DFT results

C13H11ClO3S [P-1] by r²SCAN+rVV10 => distance to the convex hull 241 meV per atom, E_coh 4.98 eV/atom, volumetric mass density 1.56 g cm⁻³
ThNa2Rb2Te4 [C2/m] by r²SCAN+rVV10 => atomic volume 37.1 Å3/atom
La2Au3Sb [Pmm2] by r2SCAN => interband imaginary permittivity ε″ at 0.5 eV 41, interband imaginary permittivity ε″ at 0.75 eV 31, interband imaginary permittivity ε″ at 1 eV 26, interband imaginary permittivity ε″ at 1.25 eV 16, interband imaginary permittivity ε″ at 1.5 eV 15, interband imaginary permittivity ε″ at 2 eV 16
Bi9Ba11O30 [P-1] by r2SCAN => shortest Bi–O bond length 2.04 Å, shortest Ba–O bond length 2.49 Å
C16H16O3 [P-1] by r²SCAN+rVV10 => single-crystal elastic constant C24 -4.8 GPa, single-crystal elastic constant C25 0.1 GPa, single-crystal elastic constant C26 -1.2 GPa, single-crystal elastic constant C34 3.8 GPa, single-crystal elastic constant C35 3.1 GPa, single-crystal elastic constant C36 0.3 GPa
Au2Na4SbAs [Amm2] by HSE06 => calculated band gap 0.75 eV
Ti4FeIr3 [I4/mmm], 193Ir Mössbauer spectrum by r2SCAN => site-averaged isomer shift δ_IS (rel. to Ir metal) 1.67 mm/s
La2Ni3Ru [R-3m] by r2SCAN => K_0 122 GPa
V2Ir3Ga [P4/mmm] by r2SCAN => K_0 260 GPa
Al3CuAs2Se2 [P-4m2] by r2SCAN => CBM effective mass 0.44 m₀
NbPd4Cu [C2/m] by r2SCAN => K_0 190 GPa
Fe13Ni3 [Amm2] by r2SCAN => shortest Fe–Ni bond length 2.44 Å